{"compound": "Mg at the bcc W Σ5 (210)[001] symmetric tilt GB", "system": "Γ = 1/0.90 atoms/nm²", "method": "PBEsol", "remark": "the same calculation in r2SCAN missed its lab check", "segregation energy from a substitutional site in bulk W (negative if bound) (most stable site) [eV]": -0.73}